Calculated properties

compound	symmetry	case	method	ionization energy [eV]
ScMoO4F	C2/m	(110) surface, 10.5 Å film	DFT-LDA	8.9